Calculated properties

At the r²SCAN+rVV10 level, a free-standing (101) film of 4 cation layers cut from polar orthorhombic (Pca21) ZrO2 (polar axis c, 1×2 cell, with 1 × (O²⁻ added on the positive face and O²⁻ taken off on the negative face) per 74 Å² cell) (remark: not checked against measurements; it may have no barrier to the lower form; only metastable) shows a surface stress along the cell's 5.06 Å edge (positive if tensile) of -0.55 N/m, a surface stress perpendicular to the cell's 5.06 Å edge (positive if tensile) of 5.29 N/m and a magnitude of the shear surface stress along the cell's 5.06 Å edge of 0.99 N/m.
At the r²SCAN+rVV10 level, a free-standing (100) film of 6 cation layers cut from antipolar orthorhombic (Pbca) Hf0.5Zr0.5O2 (indexed on a 10.0 × 5.2 × 5.1 Å cell, Hf and Zr in alternate planes, bare) (remark: not checked against measurements) shows a surface stress along the cell's 5.06 Å edge (positive if tensile) of -2.37 N/m, a surface stress perpendicular to the cell's 5.06 Å edge (positive if tensile) of 0.72 N/m and a magnitude of the shear surface stress along the cell's 5.06 Å edge of 0.00 N/m.